CCSD(T) (PySCF, jul-cc-pV(D+d)Z) predicts that the insertion of Al(CH3) into H3Si-SiH3 has a ΔE‡_ins of 107.14 kJ mol⁻¹, a product energy relative to separated reactants of -96.14 kJ mol⁻¹ and a S–T splitting of the inserting fragment of 198.09 kJ mol⁻¹.
PET-MAD (a learned potential) predicts that O<sub>2</sub> interacting with the -4.8%-strained W(110) slab carrying 3/4 ML of chemisorbed oxygen has an O<sub>2</sub> dissociation barrier height of 0.00 eV and an O<sub>2</sub> dissociative chemisorption energy of -8.37 eV.
PET-MAD (a learned potential, unrelaxed) predicts that B_Si at the a-Ti<sub>0.50</sub>Si<sub>0.50</sub>/Si contact (plane 4, site 1, 4 Si neighbours, sample 23) has an E<sub>seg</sub> relative to the bulk of -0.0393 eV.
PET-MAD (a learned potential) predicts that arsenic diffusion via the Si¹⁺-O-Sn route with tin substituted for Si⁴⁺ in model A of the Si(110)/SiO<sub>2</sub> interface (across path 34, Si-O-Si bond angle 164°) at a strain of +0.7% has a ΔE<sub>f</sub> referenced to the same atom in the Si crystal of 3.25 eV and an energy after the jump minus energy before of -0.797 eV.
a tunnelling model on r2SCAN (our DFT code, on VASP's structure) gives the Ga-for-Ge substitution at plane 3, site 5 (2 Ge + 2 Si coordination) in wide sample 7 of the a-Ti<sub>0.50</sub>(Si,Ge)0.50-on-Si<sub>0.5</sub>Ge<sub>0.5</sub> contact a log₁₀ of contact resistivity ρ<sub>c</sub> in Ω-cm² of -9.31.
HSE06 (VASP, on a learned potential's structure, mesh: 2) predicts that Si hopping along C(for Si²⁺)-O-Si⁴⁺ at a Si(001)/SiO2 interface, model A (across 19: Si-O-Si 144°) has a ΔE<sub>f</sub> referenced to the same atom in the Si crystal of 1.29 eV and an energy after the jump minus energy before of 2.18 eV.
a tunnelling model on HSE06+SOC gives B-doped a-Ti<sub>0.50</sub>(Si,Ge)0.50/Si<sub>0.5</sub>Ge<sub>0.5</sub> contact sample 4 (dopant on Si site 1, plane 2, coordination: 3 Ge + 1 Si) a log₁₀ of contact resistivity ρ<sub>c</sub> in Ω-cm² of -8.94.
PET-MAD (a learned potential) predicts that Si hopping along O-Si⁴⁺-Se(for O) at a Si(110)/SiO2 interface, model D (around 12: Si-O-Si 128° and 127°) has a ΔE<sub>f</sub> referenced to the same atom in the Si crystal of 2.84 eV and an energy after the jump minus energy before of -0.397 eV.
PET-MAD (a learned potential) gives O/Ir/Ir/Ni(111) at +7% strain a ΔE<sub>ads</sub>(O, θ = 1/4 ML) of -2.66 eV, a differential adsorption energy of oxygen on going from 1/4 to 1/2 monolayer of -2.24 eV, a differential O adsorption energy from 1/2 to 1 ML of -0.601 eV and a vertical vibrational frequency of oxygen at a coverage of 1/4 monolayer of 555 1/cm.
DFT (r2SCAN) predicts that As-doped a-Ti<sub>0.50</sub>(Si,Ge)0.50/Si<sub>0.5</sub>Ge<sub>0.5</sub> contact sample 15 (dopant on Si site 1, plane 1, coordination: 3 Ge + 1 Si) has an excess volume introduced by the dopant of 1.94 Å³, a residual ΔE after dopant removal of 0.00081 eV and an unsigned residual change in volume following dopant removal of 0.036 Å³.
OrbMol (a learned potential, on PBE0 structures) predicts that the pathway for SiH(NH<sub>2</sub>) insertion into the H<sub>3</sub>CH<sub>2</sub>Si-SH bond has a binding energy of the pre-reaction complex of 18.18 kJ mol⁻¹, a ΔE‡_ins of 31.32 kJ mol⁻¹ and a product energy relative to separated reactants of -145.14 kJ mol⁻¹.
PET-MAD (a learned potential) gives the hydrogen atom moving along the P–Si⁴⁺–O linkage, with phosphorus in place of one oxygen atom, in model E of amorphous SiO<sub>2</sub> (around site 31, Si–O–Si bond angles of 120° and 120°) an energy after the jump minus energy before of 1.81 eV and an activation barrier E<sub>a</sub> for the diffusion jump of 2.06 eV.
a tunnelling model on r2SCAN (VASP, relaxed) predicts that carbon incorporated in the film on the silicon site surrounded by 1 nickel and 3 silicon atoms (site 1) in sample 3 of silicon contacted with amorphous Ni<sub>0.50</sub>Si<sub>0.50</sub> has a log₁₀ of contact resistivity ρ<sub>c</sub> in Ω-cm² of -8.81.
a tunnelling model on HSE06+SOC gives P for Si in plane 5 (site 1, with 2 Ge and 2 Si as neighbours) at a contact of amorphous Ti0.33(Si,Ge)0.67 on Si0.5Ge0.5, sample 2 a log₁₀ of contact resistivity ρ<sub>c</sub> in Ω-cm² of -9.37.
LDA (CP2K, on a learned potential's structure) gives a Σ17(530) grain boundary in Ir a specific resistance γ<sub>R</sub> of 0.5592 fΩ m².
PET-MAD (a learned potential) predicts that Be hopping along O-Si⁴⁺-O in amorphous SiO2, model A (around 120: Si-O-Si 155° and 158°) has a ΔE<sub>f</sub> referenced to the same atom in the Si crystal of 0.287 eV and an energy after the jump minus energy before of 1.72 eV.
PET-MAD (a learned potential) predicts that atomic oxygen on a +7% strained Co(0001) surface has a ΔE<sub>ads</sub>(O, θ = 1/4 ML) of -4.42 eV, a differential adsorption energy of oxygen on going from 1/4 to 1/2 monolayer of -3.82 eV, a differential O adsorption energy from 1/2 to 1 ML of -3.10 eV and a vertical vibrational frequency of oxygen at a coverage of 1/4 monolayer of 485 1/cm.
OrbMol (a learned potential, on PBE0 structures) predicts that the pathway for SnHF insertion into the H<sub>3</sub>Si-PH<sub>2</sub> bond has a binding energy of the pre-reaction complex of 53.66 kJ mol⁻¹, a ΔE‡_ins of 116.43 kJ mol⁻¹ and a product energy relative to separated reactants of -55.73 kJ mol⁻¹.
PET-MAD (a learned potential) predicts that a Σ3(111) GB in Ir with Si segregated to the small-volume substitutional site has a segregation energy normalised per defect of -0.298 eV and a grain boundary expansion of 1.70 Å.
PET-MAD (a learned potential) predicts that the silicon atom jump along Si(0)-Si(III)-O at the interface between Si(001) and SiO<sub>2</sub> (model A, entry 5, with Si-Si distance 2.33 Å and Si-O-Si angle 131°) has a ΔE<sub>f</sub> referenced to the same atom in the Si crystal of 3.60 eV and an energy after the jump minus energy before of 1.04 eV.
HSE06 (VASP, on a learned potential's structure) predicts that Ga hop along O–Al–O (Al for Si⁴⁺, rough Si(001)/SiO<sub>2</sub> interface, q = -1, around site 19, θ(Si–O–Si) = 142°, 132°) has a formation energy referenced to the atom in crystalline Si and the host in the same charge state of 0.182 eV and an activation barrier E<sub>a</sub> for the diffusion jump of 0.385 eV.
PET-MAD (a learned potential) predicts that the germanium diffusion step along S-Si⁴⁺-O (S replacing O, around 3, 124° and 162° Si-O-Si angles) in model A of the -5.0%-strained Si(001)–SiO<sub>2</sub> boundary has a ΔE<sub>f</sub> referenced to the same atom in the Si crystal of 4.36 eV and an energy after the jump minus energy before of -0.0365 eV.
DFT (r2SCAN) predicts that a Σ9(221) boundary in iridium with phosphorus segregated to interstitial site 1 has a segregation energy normalised per defect of -1.88 eV, a grain boundary expansion of 0.664 Å and a specific resistance γ<sub>R</sub> of 0.6869 fΩ m².
a tunnelling model on r2SCAN (VASP, relaxed) gives sample 12 of the a-Ti<sub>0.50</sub>(Si,Ge)0.50/Si<sub>0.5</sub>Ge<sub>0.5</sub> contact stack with Sb in place of Si in the amorphous layer (site 6, coordination shell of 4 Ti, 1 Ge and 1 Si) a log₁₀ of contact resistivity ρ<sub>c</sub> in Ω-cm² of -8.75.
PET-MAD (a learned potential) predicts that Cu Σ5(210) GB + C_i (site 1) + C_i (site 2) has a segregation energy normalised per defect of -1.11 eV, a grain boundary energy of -1.53 J m-2 and a grain boundary expansion of 1.18 Å.
PET-MAD (a learned potential) predicts that a Σ3 (112) twin boundary in molybdenum with carbon replacing the host atom at one spacious site per 2 boundary unit cells has a segregation energy normalised per defect of 1.05 eV and a grain boundary expansion of 0.592 Å.
kinetic Monte Carlo on BEEF-vdW (VASP) gives the O adlayer formed by exposing a monolayer of Pt on Ru(0001) to 3 langmuir of O<sub>2</sub> at 350 K a θ<sub>O</sub> of 0.00 ML.
PET-MAD (a learned potential) predicts that O/Al(1 ML)/Mo(110) (ε = -2.5%) has a ΔE<sub>ads</sub>(O, θ = 1/4 ML) of -5.35 eV, a differential adsorption energy of oxygen on going from 1/4 to 1/2 monolayer of -5.09 eV, a differential O adsorption energy from 1/2 to 1 ML of -6.00 eV and a vertical vibrational frequency of oxygen at a coverage of 1/4 monolayer of 381 1/cm.
PET-MAD (a learned potential) gives P migration along the Si³⁺–O–Si⁴⁺ path at a thick Si(001)/SiO<sub>2</sub> interface under +0.5% strain (model D, across site 21, Si–O–Si angle 148°) a ΔE<sub>f</sub> referenced to the same atom in the Si crystal of 3.64 eV and an energy after the jump minus energy before of 0.267 eV.
DFT (r2SCAN) predicts that S substituting for Ge in plane 4 (site 4, 3 Ge and 1 Si neighbors) at the a-Ti<sub>0.50</sub>(Si,Ge)0.50/Si<sub>0.5</sub>Ge<sub>0.5</sub> interface, sample 2 has an excess volume introduced by the dopant of 3.17 Å³, a residual ΔE after dopant removal of 0.00071 eV and an unsigned residual change in volume following dopant removal of 0.24 Å³.
the mean of r2SCAN and BEEF-vdW gives oxygen on Ru(0001), after 300 L of O2 at 600 K a differential O adsorption energy at the final coverage of -1.43 eV and an average O adsorption energy of -2.30 eV.
HSE06 (our DFT code, free layers: 2, layers: 4) gives atomic oxygen on a +2% strained V(110) surface a ΔE<sub>ads</sub>(O, θ = 1/4 ML) of -5.59 eV, a differential adsorption energy of oxygen on going from 1/4 to 1/2 monolayer of -4.70 eV, a differential O adsorption energy from 1/2 to 1 ML of -3.75 eV and an adsorption-induced work-function shift ΔΦ at θ = 1/4 ML of -0.33 eV.